compound & symmetry & case & functional & remark & result & measured \\
\hline
AlB7N4P4 & Pmm2, no. 25 & - & GFN1-xTB (tight binding) & - & volume 13 Å³ per atom & - \\
Ti2SSe3 & - & two-dimensional (2D) nanosheet & DFT (PBEsol) & doubtful: it includes the strain energy of another functional's geometry & formation energy -1.2 eV per atom & - \\
NiAs-type chromium monotelluride & P63/mmc, no. 194 & ε_biax = +2.4% in the (11-20) plane, all other strains zero & DFT (PBEsol) & - & magnetic moment 1.8 μB per atom & unstrained CrTe (P63/mmc): saturation moment per atom = 1.25 μB \\
polar orthorhombic zirconium dioxide & - & - & HSE06@PBE & - & calculated band gap 5.9 eV & ZrO2 (phase not stated): band gap = 5.8 eV (indirect) \\
VMn2 & P-3m1 & - & PET-OMat-S (machine-learned potential) & - & elastic constant C11 276.4 GPa; elastic constant C12 169.1 GPa; elastic constant C13 182.8 GPa; elastic constant C33 368.1 GPa; elastic constant C44 -44.18 GPa & - \\
Mn2NH & R-3m, no. 166 & - & DFT (r2SCAN) & doubtful & formation energy -0.2 eV per atom & - \\
Cd3SSe2 & I-4m2, no. 119 & - & PBE0 & - & calculated smallest direct gap 2.343 eV & - \\
In2GaPAs2 & P3m1 & +3% uniaxial strain along [0001], other dimensions held & DFT (r2SCAN) & - & energy relative to the unstrained cell 9.024 meV/atom; uniaxial stress, positive in tension 3.694 GPa & - \\
AlSi2Se6 & C222 & - & revPBE & - & density of states within about 0.2 eV of the Fermi level 0.675 states/eV per atom & - \\
orthorhombic lanthanum lutetium oxide & - & external pressure of 4 GPa & DFT (PBEsol) & - & volume 14 Å³ per atom & - \\
MoVS3Se & P3m1, no. 156 & - & PBE+D3(BJ) & - & formation energy -0.9 eV per atom & - \\
YGaAl2N4 & Pmmm, no. 47 & in the YScAl2N4 lattice & AM05 & - & calculated smallest direct gap 1.447 eV & - \\